| Crystal | Case | Functional | Remark | Result |
|---|---|---|---|---|
| bare Mo(110) | N atom (in C4H12N2Sn; bonded to 2 C and Sn) of reacted Sn(NMe2)4 (split into C4H12N2Sn (on Mo) and 2 × C2H6N (on Mo)), coverage 0.89 per nm² | PBEsol ΔSCF on r²SCAN+rVV10 geometries | its lab check passed, but had no case like this; other products may be lower; the hole is probably overscreened in this small cell; a charge-transfer final state, so the main line may lie higher | nitrogen 1s electron binding energy below the Fermi level after calibration against a single experimental peak 398.08 eV |
| α-cristobalite SiO2(101) surface with 4.9 single silanol groups per nm² | N atom (in a molecule with no bond to the surface; bonded to 2 C and Si; accepting an H bond from O) of intact adsorbed SiMe3(NEt2), adsorbed at an areal density of 0.61/nm² | r²SCAN ΔSCF on r²SCAN+rVV10 geometries | its lab check passed, but had no case like this | EB(N 1s) (adsorbate-free surface E_vac = 0, calibrated to one experimental line) 403.97 eV |
| β-Si3N4 (0001) facet functionalized with NH2 at 6.0/nm² and NH at 6.0/nm² | surface N atom (bonded to H and Si, and to Hf of the adsorbate; donating an H bond to N; level with the adsorbate-free surface's top heavy atom) beside the adsorbed product of the step N-Hf(C5H5)(NMe2)2* + NH3 → N-Hf(C5H5)(NH2)(NMe2)* + HNMe2 (earlier: HfCp(NMe2)3 binds at N-H and loses NMe2 as HNMe2), adsorbed at an areal density of 0.67/nm² | r²SCAN ΔSCF on r²SCAN+rVV10 geometries | its lab check passed, but had no case like this; the product may have lower forms | EB(N 1s) (adsorbate-free surface E_vac = 0, calibrated to one experimental line) 400.35 eV; XPS chemical shift of N 1s from the substrate component -0.07 eV; N 1s initial-state shift vs. the substrate line -0.06 eV; final-state term of ΔEB(N 1s) relative to the substrate peak -0.01 eV |
| bare alpha-Al2O3 (0001) | N atom (in C3H8N; bonded to 2 C, and to Al of the surface) of the adsorbed product of the step Hf(NEtMe)4 → Hf(NEtMe)3* + NEtMe*, adsorbed at an areal density of 0.73/nm² | PBEsol ΔSCF on r²SCAN+rVV10 geometries | its lab check passed, but had no case like this; the product may have lower forms | EB(N 1s) (adsorbate-free surface E_vac = 0, calibrated to one experimental line) 401.63 eV |
| NH2- and H-passivated Si(100)-2×1 (one of each per dimer, NH2 lining one side of the row and H the other) | surface N atom (bonded to H and Si, and to Hf of the adsorbate; level with the adsorbate-free surface's top heavy atom) beside the adsorbed product of the step N-H* + Hf(NEtMe)4 → N-Hf(NEtMe)3* + HNEtMe, adsorbed at an areal density of 0.85/nm² | PBEsol ΔSCF on r²SCAN+rVV10 geometries | its lab check passed, but had no case like this; the product may have lower forms | EB(N 1s) (adsorbate-free surface E_vac = 0, calibrated to one experimental line) 400.96 eV |
| TiN(100) (clean surface) | surface N atom (bonded to 5 Ti, and to Ta of the adsorbate; 0.1 Å above the adsorbate-free surface's top heavy atom) beside intact adsorbed TaCl5, adsorbed at an areal density of 0.86/nm² | RPBE ΔSCF on r²SCAN+rVV10 geometries | its lab check passed, but had no case like this | nitrogen 1s electron binding energy below the Fermi level after calibration against a single experimental peak 397.79 eV; XPS chemical shift of N 1s from the substrate component 0.58 eV |
| hydroxylated monoclinic HfO2(001), with 7.6 bridging OH per nm² | N atom (in C6H18N3Sn; bonded to 2 C and Sn, and to Hf of the surface) of the adsorbed product of the step O-H* + Sn(NMe2)4 → O-Sn(NMe2)3* + HNMe2, coverage 0.95 per nm² | HSE06 ΔSCF on r²SCAN+rVV10 geometries | its lab check passed, but had no case like this; the product may have lower forms | EB(N 1s) (adsorbate-free surface E_vac = 0, calibrated to one experimental line) 403.32 eV |
| dimerized (100) surface of Si0.5Ge0.5 with (2×1) periodicity and one hydrogen atom adsorbed on each dimer atom | N atom (in C6H18N3Zr; bonded to 2 C and Zr; one of 3 alike) of the adsorbed product of the step Si-H* + Zr(NMe2)4 → Si-Zr(NMe2)3* + HNMe2, adsorbed at an areal density of 0.82/nm² | r²SCAN ΔSCF on r²SCAN+rVV10 geometries | its lab check passed, but had no case like this; one random arrangement of the alloy; the product may have lower forms | EB(N 1s) (adsorbate-free surface E_vac = 0, calibrated to one experimental line) 402.85 eV |